crystal & space group & case & theory & length of the most stretched Si–Si bond at 12.5% tensile strain [Å] & length of the most stretched Si–Si bond at 15% tensile strain [Å] \\
\hline
TaSi2 & P6222 & C40 phase, under uniaxial tensile stress along [0001] & r2SCAN & 2.786 & 2.834 \\